{"compound": "cubic MgZn7Se8", "space_group": "F-43m, No. 216", "system": "Bi-on-Se substitution (Bi_Se), ordered alloy, 16e Wyckoff site, 4-fold Zn coordination, average bond length 2.47 Å", "method": "HSE06", "remark": "not checked against measurements", "ZPL (h⁺ capture at q = -1) [eV]": 1.30, "Franck–Condon shift for hole capture at charge -1 [eV]": 0.33, "mean phonon energy Eph for capture of a hole by the -1 charge state [meV]": 22, "Huang–Rhys factor S (lower bound, hole capture, q = -1)": 14.8, "classical barrier for nonradiative hole capture in charge state -1 [eV]": 0.71, "PL peak position for radiative hole capture by the -1 charge state [eV]": 0.97}
{"compound": "monoclinic gallium(III) oxide", "space_group": "C2/m, No. 12", "system": "decohesion between adjacent (101) planes, β-Ga2O3 structure, b < c < a, β = 104°, corrugated cleavage with an interlock depth of 1.27 Å, both surfaces Ga-terminated", "method": "r2SCAN", "remark": "this cut was chosen for its relaxed work, and a flat one may break fewer bonds", "energy per unit area to pull the two half-crystals rigidly apart by 1.4 Å [J m⁻²]": 4.575, "energy per unit area to pull the two half-crystals rigidly apart by 1.9 Å [J m⁻²]": 5.232, "energy per unit area to pull the two half-crystals rigidly apart by 2.6 Å [J m⁻²]": 5.599, "energy per unit area to pull the two half-crystals rigidly apart by 3.6 Å [J m⁻²]": 5.724, "rigid separation energy in the large-separation limit [J m⁻²]": 5.745}
{"compound": "amorphous Ga-Zn oxide (Ga:Zn = 1:1)", "system": "O atom (bonded to 1 Ga and 2 Zn at 1.82 to 1.94 Å) (the lower in coupling of 2 such), defect-free, quenched sample 5", "method": "r2SCAN with semicore states", "remark": "such values missed their lab check; a learned potential made the glass", "¹⁷O quadrupolar coupling constant C_Q [MHz]": 5.03}
{"compound": "the reaction SiH4* → SiH3* + H* on Mo(110) precovered with 1.7 acac per nm²", "system": "1.75 nm² cell, acac: acetylacetonate", "method": "optB88-vdW//rev-vdW-DF2", "remark": "the same calculation in rev-vdW-DF2 missed its lab check on clean surfaces' barriers; the layer rearranges into a higher form than its reference, and a lower one may exist; an adsorbed state may be short-lived; it may split as it lands; the search may have missed a lower arrangement of the layer; no saddle, as the path falls straight to the products; the top lies below the separated reactants or products", "energy barrier of the proposed pathway from the adsorbed reactant [eV]": -0.12}
{"compound": "(110) face of bare copper", "system": "ordered monolayer of the phosphonic acid C18H39O3P (R-PO(OH)2 → RPO3H* + ½ H2, R = octadecyl)", "method": "BEEF-vdW on rev-vdW-DF2 geometries", "remark": "this kind of calculation missed its lab check", "grafting density σ with minimum energy per molecule (σ = 3.19, 3.72 or 4.46) [molecules/nm²]": 3.19}
{"compound": "luzonite Ga3AlAs4", "space_group": "P-43m", "system": "Mg on Al's site, an ordered alloy, in the growth that favours it most, with chemical potentials relative to the elements of -1.28 eV for Mg and -1.19 eV for Al", "method": "r2SCAN with HSE06 band edges + a hydrogenic model with r2SCAN's band mass", "remark": "not checked against measurements", "formation energy at the VBM for charge state 0 [eV]": 1.18}
{"compound": "Ta on the Al site at the Σ3 (111)[1-10] symmetric tilt grain boundary of CsCl-type NiAl", "system": "segregant areal density 3.52 nm^-2", "method": "r2SCAN", "nearest-neighbour Ta–Ni spacing (minimum) [Å]": 2.59, "nearest-neighbour Ta–Al spacing (minimum) [Å]": 2.98, "net Bader charge of the Ta solute atom [e]": 1.26, "additional expansion perpendicular to the boundary plane vs. the clean boundary [Å]": 0.13}
{"compound": "monoclinic hafnia", "system": "N–Li complex (N_O–Li_i), charge +1, spin 1/2, on the O site with 3 Hf at a mean 2.08 Å, about C1 symmetry, nucleus: Hf with 6 O at 2.03 to 2.25 Å and 1 N at 2.22 Å, 2.22 Å from the atom with the most spin", "method": "HSE06", "remark": "this charge is never the stable one", "spin density integrated over the atom's Voronoi cell [electrons]": -0.003, "d contribution to the site's PAW-sphere spin magnetisation [electrons]": -0.005}